r2SCAN+U run on CuCd2O3 (Immm) finished: formation energy per atom = -1.05 eV/atom
HSE06 run on Ag2 Bi2 Cs3 Li1 (C2/m, No. 12) finished: theoretical minimum vertical gap between the valence and conduction bands = 1.79 eV, theoretical band gap with SOC = 1.24 eV
the RPA on the volume (on r2SCAN's orbitals) run on C1 Ca2 Cl2 N2 (C2/m, No. 12) finished: V_0 (RPA) = 18.09 A^3/atom
r2SCAN+rVV10 run on ScAlNb2Te6 (Pnma) finished: magnetic moment = 0.00 μB/atom
r²SCAN run on Bi2 O6 Te1 (101) (Cmce, No. 64) finished: surface energy = 0.95 J/m^2
r²SCAN run on Al2 Hg1 Nb2 Si2 Zn2 (Amm2, No. 38) finished: calculated density = 7.05 g cm⁻³, decomposition energy ΔE_d (compound minus competing phases) = 79 meV/atom, E_coh = 3.92 eV/atom, density of states at the Fermi energy = 0.25 per eV per atom
r2SCAN+DMFT at 600 K with a fixed double counting run on Co13 Cu5 Y6 (P-3m1, No. 164) finished: magnetic-ion share of the DMFT DOS at the gap edge where that share is smaller (0 if gapless or if a wide band sets the gap) = 0.00 %
r²SCAN run on C2 Mo1 Ta2 (R3m, No. 160) finished: V/N = 12.3 A^3/atom
PBEsol+DMFT at 600 K run on Ca2 Fe1 N3 (C2/c, No. 15), double counting: following, bands: pbesol, kelvin: 600 finished: magnetic-ion share of the DMFT DOS at the gap edge where that share is smaller (0 if gapless or if a wide band sets the gap) = 0.00 %
r2SCAN+U run on O5 Ru1 Ti2 (Pmn2_1, No. 31) finished: V/N = 10.7 A^3/atom
r²SCAN run on Al1 F7 Pb1 (P2_1, No. 4) finished: mean Li half-cell voltage on discharge to 1.5 V = 3.83 V, Li storage capacity down to 1.5 V = 292 mAh/g, volume change on Li uptake down to 1.5 V = 32 %
r²SCAN run on H1 Mn1 Pd4 (C222, No. 21) finished: calculated density = 10.23 g cm⁻³, decomposition energy ΔE_d (compound minus competing phases) = 21 meV/atom, E_coh = 3.93 eV/atom, density of states at the Fermi energy = 0.55 per eV per atom